Calculated properties

DD-PBE0 on HSE06 geometries gives a Ga_Mg-N_O pair in MgO (charge +1, spin 1/2, about C2v symmetry, nucleus: Mg with 5 O at 2.04 to 2.13 Å and 1 N at 2.17 Å, 2.17 Å from the atom with the most spin, mean of 4 alike) (remark: the sign means little, as η is near 1) an e²qQ/h for ²⁵Mg of -1.21 MHz.